Q: What does r²SCAN+rVV10 give for Cs2EuNb6Br18 (R-3)?
A: The elastic constant C11 is 43.2 GPa, the elastic constant C12 is 13.9 GPa, the elastic constant C13 is 15.7 GPa, the elastic constant C33 is 47.1 GPa, the elastic constant C44 is 15.7 GPa and the elastic constant C14 is -1.8 GPa.

Q: What does r²SCAN+rVV10 give for monoclinic SeS (C2)?
A: The elastic constant C44 is 13.5 GPa, the elastic constant C55 is 4.2 GPa, the elastic constant C66 is 4.2 GPa, the elastic constant C15 is 0.2 GPa, the elastic constant C25 is 0.7 GPa and the elastic constant C35 is -0.7 GPa.